First-principles data

[SevenNet-0 (machine-learned potential)] Pt2RhMg3 [P-3m1, #164]: shear modulus (VRH average) = 20.44 GPa, VRH-averaged elastic modulus E = 58.04 GPa, elastic stiffness constant C11 = 172.4 GPa, elastic stiffness constant C12 = 103.3 GPa, elastic stiffness constant C13 = 85.42 GPa, elastic stiffness constant C33 = 190.4 GPa
[DFT (PBEsol)] CsRb3Au4 [R-3m]: shear modulus (VRH average) = 8.39 GPa, VRH-averaged elastic modulus E = 21.40 GPa, elastic stiffness constant C11 = 28.82 GPa, elastic stiffness constant C12 = 10.29 GPa, elastic stiffness constant C13 = 8.56 GPa
[SevenNet-0 (machine-learned potential)] Ni2IrRu4 [P3m1, #156]: shear modulus (VRH average) = 41.40 GPa, VRH-averaged elastic modulus E = 117.8 GPa, elastic stiffness constant C11 = 359.6 GPa, elastic stiffness constant C12 = 294.7 GPa, elastic stiffness constant C13 = 185.3 GPa, elastic stiffness constant C33 = 291.3 GPa
[PET-MAD-S 1.6 (machine-learned potential)] Al5Ru6Ti [Cmmm, #65]: shear modulus (VRH average) = 103.9 GPa, VRH-averaged elastic modulus E = 265.4 GPa, Voigt-Reuss-Hill Poisson ratio ν_VRH = 0.277, longitudinal sound velocity vl (polycrystalline) = 6.444 km/s, transverse elastic wave velocity in the polycrystal = 3.578 km/s, Debye temperature derived from elastic moduli = 498.8 K
[EAM (force field)] Co5MoTi6 [Cmmm, #65]: shear modulus (VRH average) = 34.34 GPa, VRH-averaged elastic modulus E = 94.53 GPa, Voigt-Reuss-Hill Poisson ratio ν_VRH = 0.377, longitudinal sound velocity vl (polycrystalline) = 5.221 km/s, transverse elastic wave velocity in the polycrystal = 2.324 km/s, Debye temperature derived from elastic moduli = 318.3 K
[rev-vdW-DF2] Bi2Te2S [C2/m, #12]: shear modulus (VRH average) = 19.57 GPa, VRH-averaged elastic modulus E = 48.71 GPa, Voigt-Reuss-Hill Poisson ratio ν_VRH = 0.244
[PET-OMat-S (machine-learned potential)] MnSc3C3 [Cmcm, #63]: shear modulus (VRH average) = 77.67 GPa, VRH-averaged elastic modulus E = 196.9 GPa, Voigt-Reuss-Hill Poisson ratio ν_VRH = 0.268, longitudinal sound velocity vl (polycrystalline) = 7.752 km/s, transverse elastic wave velocity in the polycrystal = 4.365 km/s, Debye temperature derived from elastic moduli = 612.7 K
[MACE-MPA-0 (machine-learned potential)] Ca2Cu2AsSb [P-6m2]: shear modulus (VRH average) = 34.45 GPa, VRH-averaged elastic modulus E = 85.89 GPa, elastic stiffness constant C11 = 128.9 GPa, elastic stiffness constant C12 = 46.55 GPa, elastic stiffness constant C13 = 34.60 GPa, elastic stiffness constant C33 = 60.27 GPa